Calculated properties

AlGeP (space group P3m1), (112̄0) face
functional: r²SCAN
surface energy: 1.08 J/m²

ordered NiSb₀.₅As₀.₅ (space group P6̄m2), (202̄1) face, spin-restricted
functional: r2SCAN+rVV10
surface energy: 1.08 J/m²

ReZr₈ (space group C2/m), (310) face
functional: r²SCAN
surface energy: 1.75 J/m²

Co₂P (space group Fm3̄m), (110) face, spin-restricted
functional: r²SCAN
surface energy: 2.31 J/m²

C₂H₆B₂F₂ (space group P1̄), (22̄1) face
functional: r2SCAN+D4
surface energy: 0.10 J/m²

ε-Bi₂O₃, (100) face
functional: r²SCAN
surface energy: 0.21 J/m²

ordered CuSe₀.₇₅S₀.₂₅ (space group P6₃/mmc), (101̄0) face
functional: r2SCAN+rVV10
surface energy: 0.71 J/m²

SnIn₃CdP₅ (space group C222₁), (401) face
functional: r2SCAN+rVV10
surface energy: 0.91 J/m²